| crystal | space group | theory | remark | E<sub>f</sub> [eV per atom] |
|---|---|---|---|---|
| Zn5SSe2Te2 | I-4m2 | r2SCAN meta-GGA | - | -0.73 |
| BaVNiP2 | I-4m2 | HSE06 hybrid DFT | doubtful: it includes the strain energy of another functional's geometry | -1.04 |
| monoclinic S6 Sn1 Sr5 | C2/m | DFT-LDA | doubtful: it includes the strain energy of another functional's geometry | -2.12 |
| orthorhombic Ag2 S1 Sr1 Te1 | Cmcm | HSE06 hybrid DFT | - | -0.85 |
| rhombohedral Ni1 Ru1 Si3 W1 | R3m | r2SCAN meta-GGA | - | -0.17 |
| tetragonal Mg1 Zn2 Zr1 | P4/mmm | DFT (PBEsol) | - | -0.20 |
| rhombohedral Co6 Nb6 Ta1 | R-3m | DFT (PBEsol) | - | -0.24 |
| CaTi2O4 | Cmcm | HSE06 hybrid DFT | - | -3.07 |